Calculated properties

- Fe2Pt3Pd3 (P4mm, #99), (001) biaxial strain, ε = +2.4%: TPSS magnetic moment per atom 1.1 μB/atom
- B20 manganese monosilicide: MS2 magnetic moment per atom 0.5 μB/atom; vs lab value: saturation moment per atom 0.2 μB (below Curie temperature)
- RuMn3Te8 (R-3, #148): DFT (PBEsol) magnetic moment per atom 0.3 μB/atom
- CuV2O6 (P-1): DFT (PBE) magnetic moment per atom 0.1 μB/atom
- C14 Laves phase TiFe2 (P63/mmc), +2.4% uniaxial strain along [0001]: DFT (r2SCAN) (remark: doubtful) magnetic moment per atom 1.1 μB/atom
- NiAs-type iron telluride, initial symmetry P63/mmc: LAK magnetic moment per atom 1.2 μB/atom
- cobalt (Co) (Fm-3m, #225): PW91 magnetic moment per atom 1.6 μB/atom; vs lab value: saturation moment per atom 1.7 μB (fcc, bulk phase value)
- Sr2MgIrO6 (Fm-3m, #225), (001) biaxial strain, ε = -1.2%: DFT (PBE) (remark: not the ground state) magnetic moment per atom 0.2 μB/atom
- NaMnHfF7 (Cmcm): PBE+U magnetic moment per atom 0.5 μB/atom
- Hf2TiVO8 (Cm, #8), (001) biaxial strain, ε = +2.4%: DFT (PBEsol) magnetic moment per atom 0.1 μB/atom
- KCrAs2S7 (C2, #5): hybrid DFT (HSE06) magnetic moment per atom 0.3 μB/atom
- MnCo2NiAl4 (Pmmm), Pmmm order: revPBE magnetic moment per atom 0.1 μB/atom